Computed values

We ran r2SCAN+rVV10 on the reaction S-S + H2 → S-H + H-S of one molecule with one S-S bond in a-GeS$_{2}$ (at one 2.05 Å bond picked for a low transition state and as typical, with the attacked S bonded to 1 S and 1 Ge, and the leaving S to 1 S and 1 Ge at an angle of 100° to the bond, with the molecule beside it, before it reacts) (remark: a learned potential made the glass) and found that its distance between the attacked and leaving S atoms is 2.06 Å, its S(attacked)–H(attacking, from the molecule) distance is 3.50 Å, its internuclear distance r between the attacking and transferred H atoms of the molecule is 0.75 Å and its separation between the departing sulfur and the hydrogen being transferred is 3.61 Å.